Simulation summary

formula	case	theory	remark	net s spin on the atom (in its PAW sphere) [electrons]	net p spin on the atom (in its PAW sphere) [electrons]
amorphous Ga-Zn-O with Ga:Zn = 5:1	O atom (neighbours Ga at 1.79 Å (which has 3 O), Ga at 1.82 Å (4 O), Zn at 2.08 Å (5 O); 3.11 Å from the defect) at an O vacancy with one H 2.2 Å away (charge 0; as H on metal; the missing O was bonded to 2 Ga and 1 Zn; the metals nearest to the vacant site are Ga at 1.8 Å, Ga at 2.0 Å, Zn at 2.4 Å, Ga at 3.1 Å and Ga at 3.1 Å)	LAK on r2SCAN geometries	a learned potential made the glass; this form is never the stable one in HSE06	0.002	0.063